Simulation summary

1. Ti-Pd-Ag compound Ti4PdAg3 (P4/mmm): r2SCAN+SOC theoretical Eg 0.00 eV
2. MgZn5Se6 (magnesium zinc selenide) (P3m1), same cell size and shape as MgZn5S6: DD-r2SCANH theoretical Eg 3.72 eV
3. ordered In0.5Ga0.5Se (P3m1), at 1 gigapascals: DD-PBE0 theoretical Eg 1.23 eV
4. AgSb2F12 (P-1): HSE12s theoretical Eg 0.00 eV
5. Sr2NbO4 (strontium niobium oxide) (I4/mmm): DFT (PBEsol) theoretical Eg 0.00 eV
6. Hf-Pd-Ag-Al compound HfPdAgAl (F-43m), same cell size and shape as HfPdAgIn: DFT (PBEsol) theoretical Eg 0.00 eV
7. Nb2PdSi2 (Immm), +1.5% uniaxial strain along [100]: DFT (PBEsol) theoretical Eg 0.00 eV
8. VRuSi (vanadium ruthenium silicide) (P63/mmc): hybrid DFT (HSE06) theoretical Eg 0.00 eV